Calculated properties

According to r2SCAN meta-GGA, SrZrSeO6 (space group P312) has a hole effective mass (harmonic mean over directions) of 4.771 m₀.